First-principles data

Q: What does transition-state theory on rev-vdW-DF2//r²SCAN+rVV10 give for the reaction Cl* + Hf(MeCp)2Me(OMe) → Me* + Hf(MeCp)2Cl(OMe) (Hf(MeCp)2Me(OMe) = methoxo(methyl)bis(methylcyclopentadienyl)hafnium) on low-cristobalite SiO2(101) carrying 4.9 surface-bound Cl per nm² (1.63 nm² cell, gas at 10 Pa) (remark: this method missed its lab check on sticking probabilities; a higher saddle may lie on the way; with estimated vibrations)?
A: The log10 of the net turnover frequency in s⁻¹ at 150 °C, neglecting competing reactions is -12.4, the log10 of the net turnover frequency in s⁻¹ at 250 °C, neglecting competing reactions is -11.0, the log10 of the net turnover frequency in s⁻¹ at 350 °C, neglecting competing reactions is -10.0 and the log10 of the net turnover frequency in s⁻¹ at 450 °C, neglecting competing reactions is -9.3.

Task: estimate the transition-state theory on optB88-vdW//r²SCAN+rVV10 result for the reaction Ru(EtCp)2 → Ru(EtCp)* + EtCp* (Ru(EtCp)2 = bis(ethylcyclopentadienyl)ruthenium) at a full inhibitor layer of aniline (bound by aniline → C6H6N* + ½ H2; 2.7 per nm²) on clean (110) surface of tungsten (1.48 nm² cell, gas at 10 Pa) (remark: not checked against measurements; a structure isn't fully relaxed; from a constrained structure, not a true saddle; the final products' energy is unknown; with estimated vibrations).
Answer: log10 of the net turnover frequency in s⁻¹ at 150 °C, neglecting competing reactions -48.0, log10 of the net turnover frequency in s⁻¹ at 250 °C, neglecting competing reactions -39.2 and log10 of the net turnover frequency in s⁻¹ at 350 °C, neglecting competing reactions -33.1

Q: What does transition-state theory on optB88-vdW//r²SCAN+rVV10 give for the reaction Hf(NMe2)4 → C8H23HfN4* + H* (by C-H scission, on the surface's metal atoms; Hf(NMe2)4 = tetrakis(dimethylamido)hafnium) at a full inhibitor layer of (dimethylamino)trimethylsilane (bound by SiMe3(NMe2) → SiC3H9* + C2H6N*; 1.1 per nm²) on Ru(0001), with a quarter layer of O in hcp hollows (2×2) (1.76 nm² cell, gas at 10 Pa) (remark: not checked against measurements; assumes that the H is carried off; the inhibitors move aside, over an unknown barrier; with estimated vibrations)?
A: The log10 of the net turnover frequency in s⁻¹ at 150 °C, neglecting competing reactions is -4.4, the log10 of the net turnover frequency in s⁻¹ at 250 °C, neglecting competing reactions is -4.7 and the log10 of the net turnover frequency in s⁻¹ at 350 °C, neglecting competing reactions is -4.8.

Task: estimate the transition-state theory on optB88-vdW//r²SCAN+rVV10 result for the reaction Ru(tmm)(CO)3 → Ru(tmm)(CO)2* + CO* (Ru(tmm)(CO)3 = tricarbonyl(trimethylenemethane)ruthenium) at a full inhibitor layer of butanoic acid (bound by nPrCOOH → C4H7O2* + ½ H2; 6.1 per nm²) on clean (111) surface of copper (1.48 nm² cell, gas at 10 Pa) (remark: not checked against measurements; a higher saddle may lie on the way; a product has no bond to the surface, and might desorb; a surface atom is drawn up, over an unknown barrier; an unconfirmed saddle; the inhibitors move aside, over an unknown barrier; the product can fall back, so it assumes a further step that takes 1 s; with estimated vibrations).
Answer: log10 of the net turnover frequency in s⁻¹ at 150 °C, neglecting competing reactions -37.4, log10 of the net turnover frequency in s⁻¹ at 250 °C, neglecting competing reactions -32.8 and log10 of the net turnover frequency in s⁻¹ at 350 °C, neglecting competing reactions -29.6